{"compound": "Cs2KRbIn4O4", "space_group": "P1, #1", "method": "r2SCAN", "E_form [eV/atom]": -1.25}
{"compound": "Tl2TaNbO2Br8", "space_group": "P1", "method": "r²SCAN+rVV10", "remark": "doubtful: it includes the strain energy of another functional's geometry", "E_form [eV/atom]": -1.63}
{"compound": "Sc4BiTe3", "space_group": "Cmmm, #65", "method": "SOGGA11", "E_form [eV/atom]": -1.35}
{"compound": "BaRh2Sb", "space_group": "R-3m, #166", "method": "HSE06", "remark": "doubtful: it includes the strain energy of another functional's geometry", "E_form [eV/atom]": -0.76}
{"compound": "CaPtP", "space_group": "P-6m2, #187", "method": "r2SCAN", "E_form [eV/atom]": -1.27}
{"compound": "Ru3Pt2Ni", "space_group": "Cm", "method": "SevenNet-l3i5 (machine-learned potential)", "E_form [eV/atom]": 0.05}
{"compound": "Mg7In", "space_group": "P-6m2, #187", "method": "HSE06", "E_form [eV/atom]": -0.04}
{"compound": "TiNb", "space_group": "Pm-3m, #221", "method": "OFR2", "remark": "doubtful: it includes the strain energy of another functional's geometry", "E_form [eV/atom]": 0.09}
{"compound": "NiC2N2SeS", "space_group": "Cm", "method": "BEEF-vdW", "E_form [eV/atom]": 0.20}
{"compound": "Li2IrBr6", "space_group": "P-31m, #162", "method": "vdW-DF2", "E_form [eV/atom]": -1.20}
{"compound": "FrRb4H5", "space_group": "Immm, #71", "method": "HSE06", "E_form [eV/atom]": -0.16}
{"compound": "LuPdPb", "space_group": "P-62m, #189", "method": "r2SCAN", "E_form [eV/atom]": -0.75}
{"compound": "Ag4SnSb", "space_group": "P4/mmm, #123", "method": "vdW-DF3-opt1", "remark": "doubtful: it includes the strain energy of another functional's geometry", "E_form [eV/atom]": 0.07}
{"compound": "PtTa2S2Se4", "space_group": "C2/m, #12", "method": "r²SCAN-L", "remark": "doubtful: it includes the strain energy of another functional's geometry", "E_form [eV/atom]": -0.82}
{"compound": "Ga8P6AsSb", "space_group": "Amm2, #38", "method": "PBEsol", "E_form [eV/atom]": -0.33}
{"compound": "TiV2NiSi2", "space_group": "R-3m", "method": "HSE06", "remark": "doubtful: it includes the strain energy of another functional's geometry", "E_form [eV/atom]": -0.04}
{"compound": "Mo3CAs", "space_group": "Cmcm", "method": "PBEsol", "E_form [eV/atom]": -0.15}
{"compound": "La3GaO", "space_group": "P4/mmm, #123", "method": "rMS-RPBEl", "remark": "doubtful: it includes the strain energy of another functional's geometry", "E_form [eV/atom]": -1.28}
{"compound": "Ba2Pt5Au5", "space_group": "Pmmm, #47", "method": "rev-vdW-DF2", "E_form [eV/atom]": -0.49}
{"compound": "Pb5SSe2Te2", "space_group": "C2/m", "method": "revTPSS", "remark": "doubtful: it includes the strain energy of another functional's geometry", "E_form [eV/atom]": -0.49}
{"compound": "BaSr2Ca4", "space_group": "P3m1, #156", "method": "r²SCAN+SOC", "remark": "doubtful: it includes the strain energy of another functional's geometry", "E_form [eV/atom]": 0.04}
{"compound": "PdAl4Si", "space_group": "I4_1/amd, #141", "method": "TM", "remark": "doubtful: it includes the strain energy of another functional's geometry", "E_form [eV/atom]": -0.24}
{"compound": "Pd3Au4Cu", "space_group": "C2/m", "method": "HSE06", "remark": "doubtful: it includes the strain energy of another functional's geometry", "E_form [eV/atom]": -0.15}
{"compound": "Cd2ZnSSe2", "space_group": "P3m1, #156", "method": "optPBE-vdW", "remark": "doubtful: it includes the strain energy of another functional's geometry", "E_form [eV/atom]": -0.67}